Simulation summary

ordered Zr$_{0.8}$Ti$_{0.2}$O$_2$ [R$\bar{3}$m]
functional: DFT (PBEsol)
electron band mass: 2.65 m_0

Ca3Mn2O7 [Cmcm]
functional: DFT (r2SCAN)
electron band mass: 0.62 m_0

NaLiNb2O6 [R3], -3.6% biaxial strain in the (0001) plane
functional: DFT (PBE)
remark: doubtful
electron band mass: 1.29 m_0

YGa$_2$AlAs$_4$ [Pm]
functional: DFT (LDA)
electron band mass: 0.08 m_0

orthorhombic PbCl$_2$
functional: SCAN
remark: doubtful
electron band mass: 0.86 m_0

ordered Ta$_{0.25}$Nb$_{0.75}$N [Pmm2], uniaxial strain ∥ [010]: -1.5%
functional: DFT (PBE)
remark: doubtful
electron band mass: 0.47 m_0

Sc$_5$GaN$_6$ [P$\bar{6}$m2]
functional: AM05
electron band mass: 0.51 m_0

TaSbMo$_2$O$_{11}$ [R3m]
functional: r²SCAN+rVV10
remark: doubtful
electron band mass: 1.54 m_0

Mg$_4$GeSiO$_8$ [C2/m]
functional: DFT (PBE)
electron band mass: 0.35 m_0

KAsSiO [R3m]
functional: DFT (r2SCAN)
electron band mass: 0.40 m_0

AlSi$_2$NbO$_8$ [I$\bar{4}$m2]
functional: DFT (PBE)
electron band mass: 1.54 m_0

ZnCdAl$_4$Se$_8$ [C2]
functional: DFT (r2SCAN)
electron band mass: 0.21 m_0

C$_5$Si [P3m1], +1.5% equibiaxial strain in (0001), other strain components zero
functional: DFT (PBEsol)
electron band mass: 0.42 m_0

Cd$_2$Al$_3$GaS$_8$ [C2]
functional: DFT (r2SCAN)
electron band mass: 0.27 m_0

YGaN2 [P-4m2]
functional: r²SCAN+rVV10
electron band mass: 0.22 m_0

YScAlN$_3$ [C2/m], at 6 gigapascals
functional: DFT (PBE)
electron band mass: 0.29 m_0